rev-vdW-DF2 predicts that Ru(CH₂CHCHCH₂)(CO)₃ on H/Ru(0001) at an H precoverage of 10.1 atoms/nm² (1.59 nm² cell) (remark: a ligand is bound by another atom than usual; the search may have missed a lower arrangement of the layer) has a minimum Ru-Ru bond length between adsorbate and surface of 2.61 Å, a closest C(ads)–Ru(surf) contact of 1.91 Å, a d_max(Ru-C) within the adsorbate of 2.28 Å, a longest C-C bond length in the adsorbate of 1.45 Å, a d_max(C-O) within the adsorbate of 1.26 Å and a Ru-O bond length of the adsorbed species of 2.14 Å.